Simulation summary

MACE-MPA-0 (machine-learned potential) run on rhombohedral LiPd4AgAl2 (space group R-3m) finished: elastic stiffness constant C44 = 34.30 GPa
PET-OMat-S+D3(BJ) (machine-learned potential) run on hexagonal In2SeS (space group P63mc) finished: elastic stiffness constant C44 = 10.25 GPa, Voigt-Reuss-Hill Poisson ratio ν_VRH = 0.292
MACE-MPA-0+D3(BJ) (machine-learned potential) run on WMoSe4 (space group P-6m2) finished: elastic stiffness constant C44 = 15.69 GPa, Voigt-Reuss-Hill Poisson ratio ν_VRH = 0.244
r2SCAN+rVV10 run on GaAlN2 (space group P3m1) finished: elastic stiffness constant C44 = 105.9 GPa, Voigt-Reuss-Hill Poisson ratio ν_VRH = 0.254, longitudinal wave speed cL in a polycrystal = 8.799 km/s, transverse sound velocity vt of the polycrystalline aggregate = 5.052 km/s, Debye temperature ΘD from the average sound velocity = 754.8 K